a free-standing (100) film of 6 cation layers cut from antipolar orthorhombic (Pbca) HfO2, indexed on a 10.0 × 5.2 × 5.0 Å cell, with 3 H2O taken up on each face per 26 Å² cell by r2SCAN+rVV10 (remark: not checked against measurements; some molecules are loosely bound and turn easily; sensitive to the arrangement of H) => magnitude of the difference between its faces' vacuum levels 0.00 eV, change in ionisation energy from the bare film (from the bulk band edge, mean of both faces) -0.09 eV
gaseous HfCp(NMe2)⁺, doublet, rearranged, cation of: (cyclopentadienyl)(dimethylamido)hafnium by ωB97X-D3(BJ) => Hirshfeld charge on the Hf atom 0.71 e, Hirshfeld spin population on the Hf atom 0.87
Ru2B3 (No. 194), structure optimized with r2SCAN by LAK + Boltzmann transport with a constant mean free path (remark: not checked against measurements) => transverse orbital magnetoresistance Δρ/ρ (averaged over three axes, with field times mean free path at 100 T nm) 0.31 %, transverse orbital magnetoresistance Δρ/ρ (averaged over three axes, with field times mean free path at 1000 T nm) 15 %, longitudinal orbital magnetoresistance Δρ/ρ (averaged over three axes, with field times mean free path at 100 T nm) 0.024 %, longitudinal orbital magnetoresistance Δρ/ρ (averaged over three axes, with field times mean free path at 1000 T nm) 0.95 %
AlN, O–B defect pair (O_N–B_Al), energetically preferred configuration in each charge state by DD-r2SCAN (remark: not checked against measurements) => lowest principal value of the elastic dipole (positive if it expands the crystal) (charge +1, Fermi level at the valence band top) -17.8 eV, middle principal value of the elastic dipole (positive if it expands the crystal) (charge +1, Fermi level at the valence band top) -11.2 eV, highest principal value of the elastic dipole (positive if it expands the crystal) (charge +1, Fermi level at the valence band top) -1.1 eV